Computed values

[rev-vdW-DF2 with HSE06 band edges] CuAu-ordered Ga0.5Al0.5As [P-4m2], Cl at an interstitial site, ordered structure, atoms exchanged with the bulk elements (remark: a lower state may be missing; not checked against measurements): defect formation energy E^f for a mid-gap Fermi level = 1.44 eV, energetically most favorable charge state, Fermi level halfway between VBM and CBM = 1 e
[ωB97M-V//ωB97X-D3(BJ)] gaseous SbOBr, name: bromooxoantimony: Sb 5p contribution to the orbital occupied by the extra electron at the optimized anion geometry = 70 %, O 2p contribution to the orbital occupied by the extra electron at the optimized anion geometry = 22 %, Br 4p contribution to the orbital occupied by the extra electron at the optimized anion geometry = 4 %, root-mean-square orbital radius r_rms of the excess electron (relaxed anion) = 1.9 Å
[r2SCAN] non-crystalline InGaZnO4 formed by cooling at 270 kelvin per picosecond, Zn atom (bonded to 4 O; 3.92 Å from the defect) at interstitial H (charge -1; as H on metal; nearest metals Zn at 1.6 Å, In at 1.9 Å, Zn at 2.9 Å, In at 3.1 Å and Ga at 3.2 Å) (remark: not checked against measurements; a learned potential made the glass; usually not the lowest form at this charge; without the cell's charged background, about 0.2 eV higher per unit of positive charge; with the core hole its sign may differ): initial-state Zn 1s binding energy relative to the average for zinc in the defect-free film = 0.09 eV, Zn 1s binding energy shift without final-state effects, relative to the same atom in the absence of the defect = -0.10 eV
[r2SCAN] amorphous In-Ga-Zn oxide (In:Ga:Zn = 1:2:1), O atom (bonded to 3 Ga and 1 Zn at 1.92 to 2.06 Å), defect-free, quenched sample 1 (remark: such values missed their lab check; a learned potential made the glass): nuclear quadrupole coupling constant C_Q of ¹⁷O = 2.91 MHz, electric field gradient asymmetry parameter = 0.31
[HSE06+D3(BJ)] dangling O bond (O bonded to only one Hf) near the amorphous HfO2/single-layer WS2 interface, 1.4 Å into the amorphous HfO2 from interface 1, total charge 0, reaction: O-H + H′2 → O-H′ + HH′ (remark: one path at one site in one model; not checked against measurements): reactant-state energy measured from the neutral passivated site and a gas-phase H2 molecule at infinite separation = -0.07 eV, saddle-point energy measured from the neutral passivated site and a gas-phase H2 molecule at infinite separation = 1.56 eV, relative energy of the final state (zero = neutral passivated site alone + H2 gas) = 0.00 eV
[r²SCAN+rVV10] polar orthorhombic HfO2 (space group 29) with cation-site Sr at 6.25% and compensating O vacancies on 3.12% of the O sublattice, no applied stress, Hf30Sr2O62 quasirandom supercell (one configuration), homogeneous reversal via polar-spacer layer interchange (remark: not checked against measurements; the band's highest image may be no saddle): ferroelectric switching barrier = 69.9 meV per formula unit
[BEEF-vdW on rescaled rev-vdW-DF2 geometries] RuAl(100) slab with one Br atom substituted at the Ru site 1.3 Å below its Al-terminated surface (remark: the same calculation in rev-vdW-DF2 missed its lab check on pure metals; metastable, as the impurity lies over 1 eV lower away from the site): energy to replace one ruthenium atom with bromine, referred to gaseous HBr less half a molecule of H2 and to solid ruthenium = 4.48 eV, segregation energy relative to the equivalent site 4.3 Å below the surface (negative if this site is favored) = 0.63 eV
[LDA] wurtzite Al0.75Sc0.25N containing 8.33 at.% yttrium relative to total cations, film orientation (0001), biaxial strain +1%, one Al32Sc12Y4N48 SQS, switching path: uniform, via layered hexagonal (remark: not checked against measurements): ferroelectric switching barrier = 168.5 meV per formula unit, E_reversed − E_initial (dopants fixed in place) = 13.4 meV per formula unit
[r²SCAN+rVV10] m-HfO2(-111), clean before modification, with 3.1 O nm⁻² converted to 2 Cl each, removal of one surface atom as HfCl4(g), surface area of 1.31 nm² per cell (remark: not checked against measurements; an upper bound): energy of removal at the most favourable site found, using surface ligands where any are needed = 6.13 eV
[a collision-limit estimate on r²SCAN-D4//PBE0-D3(BJ)] gas-phase reaction Be(NMe2)2 → Be(NMe2) + NMe2 (remark: not checked against measurements): upper-limit estimate of log10(k∞ / s⁻¹) at T = 200 °C = -23.3, upper-limit estimate of log10(k∞ / s⁻¹) at T = 300 °C = -15.8, upper-limit estimate of log10(k∞ / s⁻¹) at T = 400 °C = -10.5
[r²SCAN+rVV10] m-ZrO2 (-101) slab in vacuum (P21/c, 8 cation layers), after adsorption of 3 NH3 per 35 Å² on each of the two surfaces (remark: not checked against measurements; some molecules are loosely bound and turn easily; sensitive to the arrangement of H): average net cation charge from Bader analysis in cation layer 1, counted from the termination with the higher vacuum level = 2.64 e, average net cation charge from Bader analysis in cation layer 2, counted from the termination with the higher vacuum level = 2.68 e, average net cation charge from Bader analysis in cation layer 3, counted from the termination with the higher vacuum level = 2.67 e, average net cation charge from Bader analysis in cation layer 4, counted from the termination with the higher vacuum level = 2.67 e, average net cation charge from Bader analysis in cation layer 5, counted from the termination with the higher vacuum level = 2.67 e, average net cation charge from Bader analysis in cation layer 6, counted from the termination with the higher vacuum level = 2.67 e
[RPBE on r²SCAN geometries] interstitial Mo in amorphous Ru46W28N26, seeded in the largest open-volume sites and relaxed, site-averaged (remark: not checked against measurements; a learned potential made the glass): solution energy relative to bulk Mo = 0.43 eV